Simulation summary

Experiment gives Zr2TlC (P63/mmc) a density of 9.17 g/cm³ (M2AX (211 MAX phase), theoretical density from lattice parameters). Zr$_{2}$TlC MAX phase was studied in r2SCAN, where its density equals 8.93 g/cm³, its cohesive energy equals 6.02 eV/atom and its states at Fermi level equals 0.28 per eV per atom.

Cs2TiS4 (space group Cmcm) was studied in r²SCAN+rVV10, where its density equals 3.65 g/cm³, its energy above competing phases equals 62 meV/atom and its cohesive energy equals 4.06 eV/atom.

Within r²SCAN+rVV10, KZr$_{3}$Te$_{6}$ (space group R$\bar{3}$) is found to have a density of 4.93 g/cm³, an energy above competing phases of -2 meV/atom, a cohesive energy of 4.51 eV/atom and a states at Fermi level of 0.38 per eV per atom.

CsRb$_{2}$Cl$_{3}$ (space group I4/mmm) was studied in r²SCAN+rVV10, where its density equals 3.03 g/cm³, its energy above competing phases equals 27 meV/atom and its cohesive energy equals 3.34 eV/atom.

K$_{2}$SnF$_{6}$ (space group P4$_{2}$/mnm) was studied in PBE, where its density equals 2.86 g/cm³ and its cohesive energy equals 4.06 eV/atom.

When MnTe (P63/mmc) is measured, the cohesive energy is 585 kJ/mol, or 3.03 eV per atom (heats of formation). When MnTe (hexagonal, P63/mmc) is measured, the density is 6 g/cm³ (298 K). NaCl-type MnTe was studied in r²SCAN+rVV10, where its density equals 6.24 g/cm³, its energy above competing phases equals 57 meV/atom and its cohesive energy equals 3.49 eV/atom.

Within r2SCAN, MoTc$_{2}$Si (space group P4/mmm) is found to have a density of 9.56 g/cm³, a cohesive energy of 5.98 eV/atom and a states at Fermi level of 0.57 per eV per atom.

Within r²SCAN+rVV10, Rb$_{2}$Pt$_{3}$Pb$_{4}$ (space group Fmmm) (spin polarisation off) is found to have a density of 10.99 g/cm³, a cohesive energy of 3.83 eV/atom and a states at Fermi level of 0.45 per eV per atom.